The O atom (of those within 4 Å) whose 1s level changes most at an O vacancy (charge +2) in In-Ga-Zn oxide (amorphous, 2:1:2 metal atomic ratio) was studied in LAK with a full core hole on r2SCAN geometries (remark: such values missed their lab check; a learned potential made the glass; some sites include a lasting rearrangement of the glass), where its O K-edge onset shift relative to the same atom without the defect, averaged over 31 sites equals -0.20 eV, its O K-edge absorption onset shift relative to the same atom without the defect, minimum over 31 sites equals -1.38 eV, its shift of the O K-edge absorption threshold with respect to the same atom in the absence of the defect, maximum across 31 sites equals 0.97 eV, its 1σ scatter of the energy shift of the O K-edge XAS onset over 31 sites equals 0.49 eV, its O K-edge XAS onset shift vs. the same atom without the defect (mean of the 3 sites with 2 In and 1 Ga nearest neighbors) equals -0.21 eV and its averaged shift in the absorption threshold energy of the O K edge relative to the same atom without the defect, 5 sites bonded to 2 In, 1 Ga and 1 Zn equals -0.34 eV.
Within r2SCAN with half a core hole, an O atom (neighbours Zn at 1.99 Å (which has 4 O), Zn at 2.09 Å (4 O), In at 2.10 Å (5 O), In at 2.25 Å (6 O); 1.68 Å from the defect) at an O vacancy (charge +2; the missing O was bonded to 2 In and 2 Zn; nearest metals Zn at 1.9 Å, In at 1.9 Å, Zn at 2.0 Å, In at 2.5 Å and Zn at 3.0 Å) in indium zinc oxide (amorphous, 1 In per 2 Zn) (remark: such values missed their lab check; a learned potential made the glass) is found to have an O K-edge XAS onset shift vs. the same atom in the defect-free structure of -0.73 eV and a change in oxygen K-edge X-ray absorption centroid energy from that of the same atom without the defect of -0.31 eV.
An O atom (neighbours Ga at 1.93 Å (which has 5 O), In at 2.13 Å (5 O), In at 2.14 Å (5 O); 2.8 Å from the defect) at an O vacancy (charge 0; the missing O was bonded to 2 In and 1 Ga; nearest metals Ga at 1.7 Å, In at 1.9 Å, In at 2.4 Å, In at 3.0 Å and Ga at 3.1 Å) in amorphous In-Ga oxide (In:Ga = 2:1) was studied in LAK with a full core hole on r2SCAN geometries (remark: such values missed their lab check; a learned potential made the glass), where its O K-edge XAS onset shift vs. the same atom in the defect-free structure equals -0.28 eV and its change in oxygen K-edge X-ray absorption centroid energy from that of the same atom without the defect equals 0.08 eV.
An O atom (neighbours Ga at 1.94 Å (which has 5 O), In at 2.08 Å (4 O), In at 2.19 Å (6 O); 3.5 Å from the defect) at an O vacancy (charge 0; the missing O was bonded to 2 In and 2 Ga; nearest metals Ga at 1.7 Å, In at 1.8 Å, In at 2.4 Å, Ga at 2.5 Å and In at 3.3 Å) in low-density amorphous InGaZnO$_{4}$ (5.53 g/cm³) was studied in r2SCAN with half a core hole (remark: such values missed their lab check; a learned potential made the glass), where its O K-edge XAS onset shift vs. the same atom in the defect-free structure equals -0.44 eV and its change in oxygen K-edge X-ray absorption centroid energy from that of the same atom without the defect equals 0.17 eV.
Within r2SCAN with half a core hole, an O atom (of a hydroxyl; neighbours Ga at 1.97 Å (which has 5 O), Ga at 1.97 Å (5 O); H at 0.974 Å; 0.97 Å from the defect) at interstitial H (charge +1; as a hydroxyl; nearest metals Ga at 2.4 Å, Ga at 2.5 Å, Ga at 2.9 Å, Ga at 2.9 Å and In at 3.4 Å) in In-Ga-Zn oxide (amorphous, 2:3:1 metal atomic ratio) (remark: such values missed their lab check; a learned potential made the glass) is found to have an O K-edge XAS onset shift vs. the same atom in the defect-free structure of 1.81 eV and a change in oxygen K-edge X-ray absorption centroid energy from that of the same atom without the defect of 1.19 eV.
An O atom (neighbours Ga at 1.87 Å (which has 4 O), Ga at 1.92 Å (4 O), In at 2.33 Å (6 O), In at 2.34 Å (5 O); 2.58 Å from the defect) at an O vacancy (charge +2; the missing O was bonded to 2 In and 2 Ga; nearest metals Ga at 2.2 Å, Ga at 2.3 Å, In at 2.3 Å, In at 2.4 Å and Ga at 3.6 Å) in indium gallium oxide (amorphous, 3 In per 1 Ga) was studied in LAK with a full core hole on r2SCAN geometries (remark: such values missed their lab check; a learned potential made the glass), where its O K-edge XAS onset shift vs. the same atom in the defect-free structure equals -0.29 eV and its change in oxygen K-edge X-ray absorption centroid energy from that of the same atom without the defect equals -0.23 eV.
An O atom (neighbours Zn at 1.93 Å (which has 4 O), Zn at 1.96 Å (4 O), Zn at 2.00 Å (4 O), In at 2.29 Å (5 O); 2.48 Å from the defect) at an O vacancy (charge +2; the missing O was bonded to 1 In, 1 Ga and 2 Zn; nearest metals Zn at 2.1 Å, Zn at 2.1 Å, In at 2.4 Å, Ga at 2.6 Å and In at 3.0 Å) in In-Ga-Zn oxide (amorphous, 2:1:3 metal atomic ratio) was studied in r2SCAN with a full core hole (remark: such values missed their lab check; a learned potential made the glass), where its O K-edge XAS onset shift vs. the same atom in the defect-free structure equals -0.03 eV and its change in oxygen K-edge X-ray absorption centroid energy from that of the same atom without the defect equals 0.08 eV.
An O atom (neighbours Zn at 1.99 Å (which has 3 O), Zn at 2.06 Å (4 O), In at 2.12 Å (5 O), In at 2.19 Å (6 O); 2.0 Å from the defect) at an O vacancy (charge 0; the missing O was bonded to 3 In and 1 Zn; nearest metals In at 1.8 Å, In at 2.0 Å, Zn at 2.5 Å, In at 2.7 Å and In at 3.5 Å) in amorphous In-Zn oxide (In:Zn = 1:3) was studied in r2SCAN with half a core hole (remark: such values missed their lab check; a learned potential made the glass; it may ionize in a larger cell), where its O K-edge XAS onset shift vs. the same atom in the defect-free structure equals -0.30 eV and its change in oxygen K-edge X-ray absorption centroid energy from that of the same atom without the defect equals -0.63 eV.
Within r2SCAN with a full core hole, a hydroxyl's O at interstitial H (charge +1) in In-Ga-Zn oxide (amorphous, 5:1:3 metal atomic ratio) (remark: such values missed their lab check; a learned potential made the glass; some sites aren't minima in HSE06; some sites include a lasting rearrangement of the glass) is found to have an O K-edge onset shift relative to the same atom without the defect, averaged over 25 sites of 1.83 eV, an O K-edge absorption onset shift relative to the same atom without the defect, minimum over 25 sites of 1.39 eV, a shift of the O K-edge absorption threshold with respect to the same atom in the absence of the defect, maximum across 25 sites of 2.26 eV, a 1σ scatter of the energy shift of the O K-edge XAS onset over 25 sites of 0.26 eV, an O K-edge XAS onset shift vs. the same atom without the defect (mean of the 8 sites with 2 In and 1 Zn nearest neighbors) of 1.92 eV and an O K-edge XAS onset shift versus the same atom in the defect-free cell, averaged over 7 sites with 3 In neighbours of 1.70 eV.
An O atom (neighbours Ga at 1.83 Å (which has 4 O), Ga at 1.88 Å (4 O), Zn at 2.06 Å (4 O); 2.06 Å from the defect) at an O vacancy (charge +2; the missing O was bonded to 3 Ga; nearest metals Ga at 2.1 Å, Ga at 2.1 Å, Ga at 2.6 Å, Ga at 2.8 Å and Zn at 2.9 Å) in amorphous Ga-Zn oxide (Ga:Zn = 2:1) was studied in LAK with a full core hole on r2SCAN geometries (remark: such values missed their lab check; a learned potential made the glass), where its O K-edge XAS onset shift vs. the same atom in the defect-free structure equals -0.28 eV and its change in oxygen K-edge X-ray absorption centroid energy from that of the same atom without the defect equals -0.41 eV.
An O atom (neighbours Ga at 1.86 Å (which has 5 O), Zn at 1.87 Å (4 O), Zn at 1.91 Å (4 O); 2.98 Å from the defect) at an O vacancy (charge +2; the missing O was bonded to 1 Ga and 3 Zn; nearest metals Zn at 1.7 Å, Ga at 2.3 Å, Ga at 2.6 Å, Zn at 2.8 Å and Zn at 2.8 Å) in In-Ga-Zn oxide (amorphous, 1:3:6 metal atomic ratio) was studied in r2SCAN with half a core hole (remark: such values missed their lab check; a learned potential made the glass; includes a lasting rearrangement of the glass), where its O K-edge XAS onset shift vs. the same atom in the defect-free structure equals -0.67 eV and its change in oxygen K-edge X-ray absorption centroid energy from that of the same atom without the defect equals 0.26 eV.
An O atom (neighbours Ga at 1.88 Å (which has 4 O), In at 2.08 Å (5 O), Zn at 2.16 Å (4 O), In at 2.28 Å (6 O); 2.06 Å from the defect) at an O vacancy (charge +2; the missing O was bonded to 1 In, 1 Ga and 1 Zn; nearest metals Zn at 1.8 Å, Ga at 2.0 Å, In at 2.6 Å, In at 3.3 Å and In at 3.4 Å) in In-Ga-Zn oxide (amorphous, 3:1:2 metal atomic ratio) was studied in LAK with a full core hole on r2SCAN geometries (remark: such values missed their lab check; a learned potential made the glass; the structure isn't a minimum in HSE06), where its O K-edge XAS onset shift vs. the same atom in the defect-free structure equals -0.20 eV and its change in oxygen K-edge X-ray absorption centroid energy from that of the same atom without the defect equals -0.42 eV.
Within r2SCAN with a full core hole, an O atom (neighbours Ga at 1.85 Å (which has 5 O), Ga at 1.88 Å (5 O), Ga at 1.94 Å (4 O); 2.62 Å from the defect) at an O vacancy (charge 0; the missing O was bonded to 3 Ga; nearest metals Ga at 1.5 Å, Ga at 1.6 Å, Ga at 2.1 Å, Ga at 3.3 Å and Ga at 3.4 Å) in amorphous In-Ga oxide (In:Ga = 1:5) (remark: such values missed their lab check; a learned potential made the glass) is found to have an O K-edge XAS onset shift vs. the same atom in the defect-free structure of -0.32 eV and a change in oxygen K-edge X-ray absorption centroid energy from that of the same atom without the defect of 0.11 eV.
Within r2SCAN with a full core hole, an O atom (neighbours Zn at 1.94 Å (which has 4 O), Zn at 1.99 Å (4 O), Zn at 2.10 Å (5 O), In at 2.15 Å (6 O); 3.1 Å from the defect) at an O vacancy (charge +2; the missing O was bonded to 4 Zn; nearest metals Zn at 2.2 Å, Zn at 2.2 Å, Zn at 2.3 Å, Zn at 2.6 Å and In at 2.9 Å) in indium zinc oxide (amorphous, 1 In per 5 Zn) (remark: such values missed their lab check; a learned potential made the glass) is found to have an O K-edge XAS onset shift vs. the same atom in the defect-free structure of -0.24 eV and a change in oxygen K-edge X-ray absorption centroid energy from that of the same atom without the defect of -0.02 eV.
Within r2SCAN with half a core hole, an O atom (of a hydroxyl; neighbours Ga at 1.90 Å (which has 4 O), Ga at 1.95 Å (5 O); H at 0.967 Å; 0.97 Å from the defect) at interstitial H (charge +1; as a hydroxyl; nearest metals Ga at 2.4 Å, Ga at 2.5 Å, Zn at 2.9 Å, In at 3.1 Å and Ga at 3.2 Å) in amorphous In-Ga-Zn oxide (In:Ga:Zn = 1:2:1) (remark: such values missed their lab check; a learned potential made the glass) is found to have an O K-edge XAS onset shift vs. the same atom in the defect-free structure of 2.29 eV and a change in oxygen K-edge X-ray absorption centroid energy from that of the same atom without the defect of 1.49 eV.
An O atom (neighbours Ga at 1.85 Å (which has 4 O), Ga at 1.92 Å (4 O), Ga at 1.97 Å (4 O); 1.42 Å from the defect) at an O vacancy (charge +2; the missing O was bonded to 3 Ga; nearest metals Ga at 2.0 Å, Ga at 2.2 Å, Ga at 2.2 Å, Ga at 3.1 Å and Ga at 3.6 Å) in gallium zinc oxide (amorphous, 5 Ga per 1 Zn) was studied in LAK with a full core hole on r2SCAN geometries (remark: such values missed their lab check; a learned potential made the glass), where its O K-edge XAS onset shift vs. the same atom in the defect-free structure equals -0.15 eV and its change in oxygen K-edge X-ray absorption centroid energy from that of the same atom without the defect equals -0.80 eV.
Within LAK with a full core hole on r2SCAN geometries, an O atom (of a hydroxyl; neighbours Ga at 2.01 Å (which has 5 O), Zn at 2.14 Å (4 O), In at 2.33 Å (6 O); H at 0.985 Å; 0.98 Å from the defect) at interstitial H (charge +1; as a hydroxyl; nearest metals Ga at 2.5 Å, Zn at 2.7 Å, In at 2.8 Å, Ga at 3.4 Å and Ga at 3.4 Å) in In-Ga-Zn oxide (amorphous, 1:3:2 metal atomic ratio) (remark: such values missed their lab check; a learned potential made the glass) is found to have an O K-edge XAS onset shift vs. the same atom in the defect-free structure of 1.77 eV and a change in oxygen K-edge X-ray absorption centroid energy from that of the same atom without the defect of 0.65 eV.
Within r2SCAN with half a core hole, an O atom (neighbours Zn at 1.86 Å (which has 4 O), In at 2.08 Å (6 O), In at 2.14 Å (4 O); 2.7 Å from the defect) at an O vacancy (charge 0; the missing O was bonded to 2 In, 1 Ga and 1 Zn; nearest metals In at 1.4 Å, Ga at 1.7 Å, In at 2.5 Å, Zn at 2.6 Å and In at 3.5 Å) in In-Ga-Zn oxide (amorphous, 10:1:1 metal atomic ratio) (remark: such values missed their lab check; a learned potential made the glass) is found to have an O K-edge XAS onset shift vs. the same atom in the defect-free structure of -0.29 eV and a change in oxygen K-edge X-ray absorption centroid energy from that of the same atom without the defect of 0.23 eV.
An O atom (of a hydroxyl; neighbours Ga at 1.85 Å (which has 4 O), Zn at 2.00 Å (4 O), Zn at 2.32 Å (5 O); H at 1.002 Å; 1.0 Å from the defect) at interstitial H (charge +1; as a hydroxyl; nearest metals Zn at 2.2 Å, Ga at 2.5 Å, Zn at 2.5 Å, Zn at 2.9 Å and Ga at 3.0 Å) in amorphous Ga-Zn oxide (Ga:Zn = 1:2) was studied in r2SCAN with half a core hole (remark: such values missed their lab check; a learned potential made the glass), where its O K-edge XAS onset shift vs. the same atom in the defect-free structure equals 1.94 eV and its change in oxygen K-edge X-ray absorption centroid energy from that of the same atom without the defect equals 1.25 eV.
Within LAK with a full core hole on r2SCAN geometries, an O atom (neighbours In at 2.01 Å (which has 5 O), In at 2.11 Å (5 O), In at 2.19 Å (5 O); 2.63 Å from the defect) at an O vacancy (charge +2; the missing O was bonded to 3 In and 1 Ga; nearest metals In at 2.3 Å, In at 2.4 Å, Ga at 2.4 Å, In at 2.5 Å and Ga at 3.7 Å) in amorphous In-Ga-Zn oxide (In:Ga:Zn = 3:2:1) (remark: such values missed their lab check; a learned potential made the glass) is found to have an O K-edge XAS onset shift vs. the same atom in the defect-free structure of -1.49 eV and a change in oxygen K-edge X-ray absorption centroid energy from that of the same atom without the defect of -0.16 eV.
Within r2SCAN with half a core hole, an O atom (neighbours Zn at 1.94 Å (which has 4 O), Zn at 1.97 Å (4 O), Zn at 1.98 Å (4 O), Zn at 2.05 Å (3 O); 2.85 Å from the defect) at an O vacancy (charge 0; the missing O was bonded to 4 Zn; nearest metals Zn at 1.3 Å, Zn at 1.7 Å, Zn at 1.8 Å, Zn at 2.9 Å and Zn at 3.5 Å) in gallium zinc oxide (amorphous, 1 Ga per 5 Zn) (remark: such values missed their lab check; a learned potential made the glass) is found to have an O K-edge XAS onset shift vs. the same atom in the defect-free structure of -0.49 eV and a change in oxygen K-edge X-ray absorption centroid energy from that of the same atom without the defect of -0.04 eV.
An O atom (neighbours Zn at 1.97 Å (which has 5 O), Ga at 1.97 Å (4 O), In at 2.19 Å (3 O), In at 2.22 Å (6 O); 3.6 Å from the defect) at an O vacancy (charge 0; the missing O was bonded to 3 In; nearest metals In at 1.5 Å, In at 2.3 Å, In at 2.8 Å, In at 3.8 Å and In at 3.9 Å) in In-Ga-Zn oxide (amorphous, 4:1:1 metal atomic ratio) was studied in LAK with a full core hole on r2SCAN geometries (remark: such values missed their lab check; a learned potential made the glass; includes a lasting rearrangement of the glass), where its O K-edge XAS onset shift vs. the same atom in the defect-free structure equals 0.54 eV and its change in oxygen K-edge X-ray absorption centroid energy from that of the same atom without the defect equals 0.17 eV.
An O atom (of a hydroxyl; neighbours Ga at 1.84 Å (which has 5 O), Zn at 1.93 Å (4 O); H at 0.993 Å; 0.99 Å from the defect) at interstitial H (charge +1; as a hydroxyl; nearest metals Zn at 2.5 Å, Ga at 2.5 Å, Ga at 2.6 Å, Zn at 2.6 Å and Ga at 2.7 Å) in In-Ga-Zn oxide (amorphous, 1:4:1 metal atomic ratio) was studied in r2SCAN with a full core hole (remark: such values missed their lab check; a learned potential made the glass), where its O K-edge XAS onset shift vs. the same atom in the defect-free structure equals 1.80 eV and its change in oxygen K-edge X-ray absorption centroid energy from that of the same atom without the defect equals 1.44 eV.
Within r2SCAN with half a core hole, a hydroxyl's O at interstitial H (charge +1) in amorphous In-Ga-Zn oxide (In:Ga:Zn = 2:2:1) (remark: such values missed their lab check; a learned potential made the glass; some sites include a lasting rearrangement of the glass) is found to have an O K-edge onset shift relative to the same atom without the defect, averaged over 33 sites of 1.97 eV, an O K-edge absorption onset shift relative to the same atom without the defect, minimum over 33 sites of 1.13 eV, a shift of the O K-edge absorption threshold with respect to the same atom in the absence of the defect, maximum across 33 sites of 2.91 eV, a 1σ scatter of the energy shift of the O K-edge XAS onset over 33 sites of 0.46 eV and an O K-edge XAS onset shift versus the same atom in the defect-free cell, averaged over 3 sites with 2 Ga neighbours of 2.18 eV.
Within LAK with a full core hole on r2SCAN geometries, an O atom (neighbours Ga at 1.90 Å (which has 4 O), Ga at 1.94 Å (4 O), Ga at 1.98 Å (5 O); 1.47 Å from the defect) at an O vacancy (charge +2; the missing O was bonded to 4 Ga; nearest metals Ga at 2.1 Å, Ga at 2.1 Å, Ga at 2.3 Å, Ga at 2.4 Å and Ga at 3.1 Å) in amorphous-phase Ga$_{2}$O$_{3}$ (remark: such values missed their lab check; a learned potential made the glass) is found to have an O K-edge XAS onset shift vs. the same atom in the defect-free structure of 0.04 eV and a change in oxygen K-edge X-ray absorption centroid energy from that of the same atom without the defect of -0.17 eV.
Within r2SCAN with half a core hole, an O atom (of a hydroxyl; neighbours Ga at 1.87 Å (which has 4 O), In at 2.17 Å (6 O); H at 1.016 Å; 1.02 Å from the defect) at interstitial H (charge +1; as a hydroxyl; nearest metals Ga at 2.3 Å, In at 2.5 Å, Ga at 2.7 Å, Ga at 2.8 Å and In at 3.1 Å) in amorphous In-Ga oxide (In:Ga = 1:2) (remark: such values missed their lab check; a learned potential made the glass) is found to have an O K-edge XAS onset shift vs. the same atom in the defect-free structure of 1.77 eV and a change in oxygen K-edge X-ray absorption centroid energy from that of the same atom without the defect of 1.38 eV.
Within r2SCAN with half a core hole, an O atom (of a hydroxyl; neighbours Zn at 1.97 Å (which has 5 O), Zn at 2.07 Å (5 O), Zn at 2.09 Å (5 O); H at 0.970 Å; 0.97 Å from the defect) at interstitial H (charge +1; as a hydroxyl; nearest metals Zn at 2.4 Å, Zn at 2.4 Å, Zn at 2.5 Å, Zn at 2.7 Å and In at 2.7 Å) in amorphous In-Ga-Zn oxide (In:Ga:Zn = 1:1:4) (remark: such values missed their lab check; a learned potential made the glass) is found to have an O K-edge XAS onset shift vs. the same atom in the defect-free structure of 2.11 eV and a change in oxygen K-edge X-ray absorption centroid energy from that of the same atom without the defect of 1.13 eV.
An O atom (neighbours Zn at 1.88 Å (which has 3 O), Zn at 1.99 Å (4 O), In at 2.25 Å (6 O), In at 2.53 Å (5 O); 2.4 Å from the defect) at an O vacancy (charge +2; the missing O was bonded to 1 Ga and 3 Zn; nearest metals Zn at 2.1 Å, Zn at 2.3 Å, Ga at 2.9 Å, Zn at 2.9 Å and Zn at 3.4 Å) in In-Ga-Zn oxide (amorphous, 1:1:2 metal atomic ratio) was studied in r2SCAN with a full core hole (remark: such values missed their lab check; a learned potential made the glass), where its O K-edge XAS onset shift vs. the same atom in the defect-free structure equals -0.06 eV and its change in oxygen K-edge X-ray absorption centroid energy from that of the same atom without the defect equals -0.17 eV.
An O atom (neighbours Ga at 1.91 Å (which has 5 O), Zn at 2.01 Å (5 O), Zn at 2.06 Å (4 O), Zn at 2.07 Å (4 O); 2.72 Å from the defect) at an O vacancy (charge 0; the missing O was bonded to 2 Ga and 1 Zn; nearest metals Ga at 1.5 Å, Ga at 1.6 Å, Zn at 2.3 Å, Zn at 3.3 Å and Ga at 3.6 Å) in gallium zinc oxide (amorphous, 1 Ga per 1 Zn) was studied in r2SCAN with a full core hole (remark: such values missed their lab check; a learned potential made the glass), where its O K-edge XAS onset shift vs. the same atom in the defect-free structure equals -0.49 eV and its change in oxygen K-edge X-ray absorption centroid energy from that of the same atom without the defect equals -0.09 eV.